ZnN2F2 in P-3m1 | DFT-HSE06 | calculated band gap: 7.40 eV